1. a-TiO2 (4.1 OH/nm²), reaction C5H7O2* + H* → Hacac at a full inhibitor layer of acetylacetone (enol) (bound by Hacac + OH* → C5H7O2* + H2O; 2.0 per nm²), 1.46 nm² cell: optB88-vdW//r2SCAN+rVV10 (remark: r2SCAN+rVV10 missed its lab check on layers' densities and losses; one patch of a glass that a learned potential made) reaction energy (to the adsorbed products) 0.20 eV, reaction energy (to the separated products) 1.81 eV, desorption energy of the gaseous product 1.61 eV
2. Sc-substituted polar orthorhombic Hf0.5Zr0.5O2 with Sc on 12.5% of cation sites and 3.12% of the O sites vacant to compensate it, (111) film at 0% biaxial strain, one quasi-random Hf14Zr14Sc4O62 cell, single domain, axis 1 the long one and 3 along the polarization as counted from fluorite: GGA-PBEsol (remark: not checked against measurements; functionals disagree widely) piezoelectric constant d33,f of a clamped film (along its normal) 1.37 pm/V
3. IrO2/AlN/IrO2 stack in short circuit ((0001)-oriented wurtzite film, O-terminated (101) electrodes), 8 cation planes thick, rutile IrO2 strained to fit the film, single domain: TASK on r2SCAN+rVV10 geometries (remark: the same calculation in HSE06 missed its lab check; an electrode reconstructed; an interface reacted) electron barrier (interface that the polarization points away from) 4.38 eV, electron barrier (interface that the polarization points toward) 3.95 eV, hole barrier (interface that the polarization points away from) 1.62 eV, hole barrier (interface that the polarization points toward) 2.04 eV
4. Th at the Σ3 (112)[1-10] symmetric tilt grain boundary in fcc Ir, one solute atom per 0.72 nm²: RPBE (remark: the same calculation in r2SCAN missed its lab check) segregation energy from a substitutional site in bulk Ir (negative if bound) (most stable site) -1.73 eV